Relaxed structures from a DFT study of Mo on Zr's site at the prismatic ⟨a⟩ edge dislocation in Zr (P63/mmc)

They can include metastable forms and reference structures, such as a clean host or a free molecule. Learned potentials proposed many of the starting structures, and made any amorphous part.

The defect in the perfect supercell (MoZr255), relaxed in PBEsol with the first 38 atoms held:
256
Lattice="25.4644 0 0 12.7322 22.0528 0 0 0 10.2462" pbc="T T T"
Zr 12.732 1.838 0
Zr 12.732 7.351 0
Zr 11.141 10.108 0
Zr 14.324 10.108 0
Zr 19.098 12.864 0
Zr 31.83 12.864 0
Zr 23.873 15.621 0
Zr 27.056 15.621 0
Zr 25.464 18.377 0
Zr 12.732 3.676 2.562
Zr 12.732 9.189 2.562
Zr 7.958 11.945 2.562
Zr 17.507 11.945 2.562
Zr 22.281 14.702 2.562
Zr 25.464 14.702 2.562
Zr 28.648 14.702 2.562
Zr 23.873 17.459 2.562
Zr 27.056 17.459 2.562
Zr 25.464 20.215 2.562
Zr 12.732 1.838 5.123
Zr 12.732 7.351 5.123
Zr 11.141 10.108 5.123
Zr 14.324 10.108 5.123
Zr 19.098 12.864 5.123
Zr 31.83 12.864 5.123
Zr 23.873 15.621 5.123
Zr 27.056 15.621 5.123
Zr 25.464 18.377 5.123
Zr 12.732 3.676 7.685
Zr 12.732 9.189 7.685
Zr 7.958 11.945 7.685
Zr 17.507 11.945 7.685
Zr 22.281 14.702 7.685
Zr 25.464 14.702 7.685
Zr 28.648 14.702 7.685
Zr 23.873 17.459 7.685
Zr 27.056 17.459 7.685
Zr 25.464 20.215 7.685
Zr 6.329 1.843 0.001
Zr 9.533 1.839 0
Zr 15.932 1.84 0
Zr 19.136 1.843 0
Mo 25.454 1.849 0.004
Zr 3.086 1.864 0.001
Zr 22.377 1.862 0
Zr 23.901 4.505 0.001
Zr 27.034 4.509 0.001
Zr 4.757 4.584 -0.001
Zr 7.95 4.592 0.001
Zr 11.139 4.592 0
Zr 14.328 4.593 0
Zr 17.518 4.593 0
Zr 20.712 4.583 0.001
Zr 6.361 7.345 0.001
Zr 9.546 7.349 0
Zr 15.92 7.349 0
Zr 19.107 7.345 0
Zr 22.298 7.318 0.001
Zr 25.465 7.313 0.001
Zr 28.633 7.319 0
Zr 7.955 10.107 0
Zr 17.511 10.107 0
Zr 20.698 10.094 0
Zr 23.875 10.094 0.001
Zr 27.055 10.093 0.001
Zr 30.232 10.094 0
Zr 9.55 12.868 0
Zr 12.734 12.869 0
Zr 15.917 12.867 0
Zr 22.282 12.861 0
Zr 25.464 12.86 0.001
Zr 28.647 12.861 0
Zr 11.145 15.63 0
Zr 14.323 15.63 0
Zr 17.498 15.635 0
Zr 20.687 15.624 0.001
Zr 30.243 15.625 0
Zr 33.432 15.634 0
Zr 12.734 18.401 0.001
Zr 15.893 18.41 0.001
Zr 19.085 18.388 0.001
Zr 22.277 18.38 0.001
Zr 28.653 18.381 0
Zr 31.845 18.388 0
Zr 35.037 18.407 0
Zr 20.675 21.141 0.001
Zr 23.869 21.135 0
Zr 27.061 21.136 0
Zr 30.255 21.141 0
Zr 14.254 21.208 0.001
Zr 17.471 21.155 0.001
Zr 33.457 21.154 0
Zr 36.671 21.201 0
Zr 1.54 0.949 2.53
Zr 23.926 0.946 2.528
Zr 25.467 3.615 2.527
Zr 4.749 0.922 2.554
Zr 7.943 0.921 2.562
Zr 11.136 0.919 2.561
Zr 14.326 0.919 2.561
Zr 17.519 0.921 2.562
Zr 20.713 0.921 2.554
Zr 3.205 3.688 2.578
Zr 6.372 3.678 2.561
Zr 9.55 3.676 2.562
Zr 15.914 3.676 2.562
Zr 19.093 3.677 2.561
Zr 22.263 3.685 2.577
Zr 4.779 6.436 2.56
Zr 7.959 6.433 2.563
Zr 11.14 6.432 2.562
Zr 14.323 6.433 2.561
Zr 17.504 6.432 2.563
Zr 20.685 6.435 2.561
Zr 23.881 6.409 2.555
Zr 27.046 6.41 2.555
Zr 6.367 9.19 2.562
Zr 9.549 9.188 2.562
Zr 15.914 9.188 2.561
Zr 19.096 9.189 2.562
Zr 22.284 9.176 2.562
Zr 25.463 9.176 2.557
Zr 28.642 9.176 2.562
Zr 11.141 11.945 2.561
Zr 14.323 11.944 2.561
Zr 20.69 11.941 2.561
Zr 23.872 11.939 2.561
Zr 27.054 11.939 2.561
Zr 30.237 11.941 2.561
Zr 9.549 14.7 2.562
Zr 12.731 14.699 2.563
Zr 15.914 14.699 2.562
Zr 19.095 14.704 2.561
Zr 31.832 14.704 2.561
Zr 11.139 17.452 2.561
Zr 14.324 17.451 2.562
Zr 17.497 17.468 2.562
Zr 20.683 17.461 2.561
Zr 30.243 17.462 2.56
Zr 33.429 17.468 2.561
Zr 12.731 20.191 2.577
Zr 15.899 20.234 2.555
Zr 19.085 20.221 2.558
Zr 22.274 20.217 2.561
Zr 28.652 20.218 2.56
Zr 31.841 20.222 2.556
Zr 35.027 20.233 2.554
Zr 3.171 1.825 5.124
Zr 6.348 1.838 5.124
Zr 9.541 1.838 5.123
Zr 15.924 1.838 5.123
Zr 19.117 1.838 5.123
Zr 22.295 1.825 5.122
Zr 25.466 1.839 5.125
Zr 4.781 4.599 5.125
Zr 7.959 4.593 5.124
Zr 11.141 4.593 5.124
Zr 14.325 4.594 5.123
Zr 17.508 4.593 5.123
Zr 20.687 4.598 5.123
Zr 23.892 4.59 5.124
Zr 27.039 4.59 5.125
Zr 22.292 7.336 5.124
Zr 28.639 7.336 5.123
Zr 6.365 7.353 5.124
Zr 9.549 7.351 5.123
Zr 15.917 7.351 5.123
Zr 19.102 7.353 5.123
Zr 25.466 7.358 5.124
Zr 7.957 10.108 5.124
Zr 17.508 10.108 5.123
Zr 20.695 10.101 5.123
Zr 23.875 10.108 5.124
Zr 27.055 10.108 5.123
Zr 30.235 10.101 5.123
Zr 9.55 12.866 5.123
Zr 12.733 12.865 5.123
Zr 15.917 12.865 5.123
Zr 22.282 12.864 5.123
Zr 25.465 12.865 5.124
Zr 28.647 12.864 5.123
Zr 11.14 15.622 5.123
Zr 14.327 15.622 5.123
Zr 17.503 15.629 5.123
Zr 20.69 15.622 5.123
Zr 30.241 15.623 5.123
Zr 33.427 15.628 5.123
Zr 12.733 18.371 5.123
Zr 15.908 18.395 5.124
Zr 19.099 18.38 5.124
Zr 22.282 18.378 5.124
Zr 28.648 18.378 5.123
Zr 31.832 18.38 5.123
Zr 35.023 18.393 5.123
Zr 17.512 21.133 5.124
Zr 20.689 21.134 5.123
Zr 23.872 21.134 5.123
Zr 27.058 21.134 5.123
Zr 30.241 21.134 5.123
Zr 33.419 21.132 5.123
Zr 14.328 21.152 5.124
Zr 36.602 21.151 5.123
Zr 1.537 0.948 7.72
Zr 4.748 0.922 7.694
Zr 7.943 0.92 7.685
Zr 11.135 0.919 7.685
Zr 14.326 0.919 7.685
Zr 17.518 0.921 7.685
Zr 20.712 0.922 7.692
Zr 23.922 0.945 7.719
Zr 25.463 3.613 7.723
Zr 3.201 3.685 7.669
Zr 6.372 3.677 7.686
Zr 9.55 3.675 7.685
Zr 15.913 3.676 7.685
Zr 19.092 3.677 7.687
Zr 22.261 3.686 7.669
Zr 4.778 6.436 7.686
Zr 7.958 6.432 7.684
Zr 11.139 6.432 7.685
Zr 14.322 6.432 7.685
Zr 17.504 6.433 7.683
Zr 20.684 6.435 7.687
Zr 23.881 6.408 7.692
Zr 27.045 6.41 7.692
Zr 6.366 9.189 7.685
Zr 9.549 9.188 7.685
Zr 15.914 9.189 7.685
Zr 19.096 9.189 7.685
Zr 22.285 9.175 7.686
Zr 25.463 9.175 7.69
Zr 28.641 9.176 7.685
Zr 11.14 11.944 7.685
Zr 14.323 11.944 7.685
Zr 20.69 11.941 7.685
Zr 23.872 11.939 7.687
Zr 27.054 11.939 7.687
Zr 30.237 11.941 7.685
Zr 9.549 14.699 7.685
Zr 12.732 14.699 7.683
Zr 15.915 14.699 7.685
Zr 19.095 14.704 7.686
Zr 31.832 14.704 7.686
Zr 14.324 17.45 7.686
Zr 11.139 17.451 7.686
Zr 17.497 17.468 7.686
Zr 20.683 17.462 7.687
Zr 30.244 17.462 7.686
Zr 33.429 17.467 7.685
Zr 12.731 20.189 7.669
Zr 15.898 20.234 7.693
Zr 19.084 20.221 7.691
Zr 22.274 20.217 7.687
Zr 28.652 20.218 7.686
Zr 31.841 20.221 7.689
Zr 35.026 20.232 7.691
